First-principles data

Calculations on the reaction SiH2Cl2(g) → SiHCl2* + H* (dissociative adsorption) at the two atoms of one dimer (bare Si and bare Si) on clean Si(001)-(2×1) surface (periodic surface cell, 2.36 nm²) with rev-vdW-DF2//r²SCAN+rVV10 (remark: r2SCAN+rVV10 missed its lab check on barriers) yield an activation barrier (from the adsorbed state) of 0.20 eV, a transition-state energy (relative to the separated reactants) of -0.17 eV, a reverse barrier of 2.01 eV and an overall barrier (largest rise from any state to a later one) of 0.20 eV.
Calculations on the reaction C4H12NOSi* + H* → C4H13NOSi at a full inhibitor layer of bis(dimethylamino)dimethylsilane (bound by SiMe2(NMe2)2 + H* → SiC4H12N* + C2H7N; 0.7 per nm²) on amorphous SiO2 with a methylated surface, used as a model of SiOCH, having 2.8 Si-CH3 and 1.4 OH per square nanometer (simulation cell cross-section 1.45 nm²) with optB88-vdW//r²SCAN+rVV10 (remark: r2SCAN+rVV10 missed its lab check on layers' densities and losses; from a constrained structure, not a true saddle; one patch of a glass that a learned potential made; the products lie above the transition state; the saddle may be that of another motion; the slab may have a lower form) yield an activation barrier of 5.48 eV.